DFT results

Compound & Symmetry & Case & Method & Remark & Result & experiment \\
\hline
fluorite-type Al2Cu & Fm-3m & (110) slab, film thickness 8.2 Å & PBE & - & work function Φ 4.62 eV & - \\
monoclinic YSc2InN4 & P2/m & O_N (next to 1 In, 3 Sc and 2 Y), 12.5% O doping & r2SCAN & - & a 5.681 Å; b lattice parameter 3.277 Å; lattice parameter c 5.743 Å; mean distance between the dopant and its 6 nearest neighbours 2.362 Å; volume change per atom -0.427 % & - \\
TaNbAsP & Imm2 & - & PET-MAD-S 1.6 (machine-learned potential) & - & modulus of rigidity (Hill average) 97.21 GPa; isotropic Young's modulus in the Voigt–Reuss–Hill (VRH) scheme 243.3 GPa & - \\
trigonal Co2NiSi6 & P-3m1 & (11-20) slab, film thickness 7.5 Å & PET-OMat-S (machine-learned potential) & - & specific surface energy 1.54 J/m2 & - \\
trigonal InGaBP3 & P3m1 & (11-20) slab, film thickness 5.6 Å & PBEsol & - & specific surface energy 0.56 J/m2 & - \\
monoclinic In3GaN2As2 & Pm & - & RPBE & - & theoretical band gap 0.00 eV & - \\
PtPdSi2 & Pmc21 & - & MACE-MPA-0 (machine-learned potential) & without LO-TO splitting & highest phonon wavenumber at q = 0 (without LO–TO splitting) 348 cm⁻¹ & - \\
In3NPAs & Imm2 & - & PBEsol & - & ΔHf 0.00 eV per atom & - \\
rock-salt InN & - & - & LDA & doubtful: so small a gap may close between the k-points & theoretical band gap 0.03 eV & InN (phase not stated): band gap = 0.7 eV (typical value) \\
Cr6CdGe & Pm-3 & neutral Ge vacancy, 32-atom cell, from the pure elements & PBE & doubtful: it includes the strain energy of another functional's geometry & E_form 2.78 eV & - \\
wolframite InTaO4 & P2/c & - & PBEsol & doubtful: a reported test of magnetic order or of stability may not show what is said of it & average distance from In to its 8 nearest neighbors 2.438 Å & - \\
monoclinic GeSnSi2O8 & P2/m & - & PBEsol & - & ΔHf -2.17 eV per atom & - \\
trigonal Ge2Ga2Te5 & P-3m1 & - & HSE06 & - & theoretical band gap 0.00 eV & - \\
Si-XII & - & Ge_Si (site 2 of 2), 1 out of 32 & LDA & doubtful: it includes the strain energy of another functional's geometry & energy of substitution 0.17 eV & - \\
Cu3Al5 & Pmm2 & neutral Al vacancy (site 2 of 4), 32-atom cell & PBE & - & average DOS within approximately ±0.4 eV of the Fermi level 0.338 states/eV per atom & - \\
cubic CsLiCrO4 & F-43m & (110) slab, film thickness 5.8 Å & PBE0 & doubtful & theoretical band gap 5.16 eV & - \\
PbBiFeZrO6 & Imm2 & - & PBEsol & - & net magnetic moment μ 0.50 μ_B/atom & - \\
rhombohedral Ga3AlO6 & R3 & Ge_Ga (site 1 of 3), 1 out of 12 & MACE-MPA-0 (machine-learned potential) & - & energy of substitution 1.08 eV & - \\
tetragonal PtNiSi2 & P4mm & (110) slab, film thickness 6.9 Å & PBE & - & theoretical band gap 0.00 eV & - \\
orthorhombic PtCu3 & Pmmm & (110) slab, film thickness 6.5 Å & PBE & - & theoretical band gap 0.00 eV & bulk PtCu3 (disordered fcc (A1), Fm-3m): band gap = 0 eV (metallic, no gap) \\
hexagonal NbSe2 & P63/mmc & atomically thin sheet, 3L & PBE+D3(BJ) & - & mean nearest-neighbour distance 2.594 Å; z_max − z_min of the atomic positions 16.03 Å; average interlayer distance d 6.329 Å & - \\
TiPt2TeSSe4 & - & atomically thin sheet & PBEsol & - & theoretical band gap 0.00 eV & - \\
cubic MnS & Fm-3m & - & PBE & not the ground state; doubtful: it includes the strain energy of another functional's geometry & ΔHf -0.43 eV per atom & MnS (amorphous): formation enthalpy = -51.1 kcal/mol (298 K, precipitated, pink) \\
Al2CS & R-3m & (11-20) surface, 9.6 Å film & PBE+D4 & - & theoretical Eg (direct) 0.476 eV & - \\